First-principles data

We ran DFT (r2SCAN) on the H-N pair (interstitial H and interstitial N) in Ru (ruthenium) (P6_3/mmc) (96-site supercell, 4.72 Å apart, sharing no host neighbours, H beside 6 Ru, N beside 6 Ru) (remark: not checked against measurements) and found that its E_bind (> 0 attractive, < 0 repulsive) is -0.029 eV.